HSE predicts that Sb_{Ga} in IGZO in P2/m, #10 (Ga and Zn ordered in rows, charge +1, spin 1/2, about Cs symmetry, nucleus: Sb with 5 O at 1.94 to 2.15 Å, part of the defect and with the most spin) (remark: this charge is never the stable one; the isotropic part lacks core polarization) has a ¹²¹Sb isotropic hyperfine parameter a of 10805 MHz and a b(¹²¹Sb) (hyperfine convention A∥ = a + 2b) of 80.9 MHz.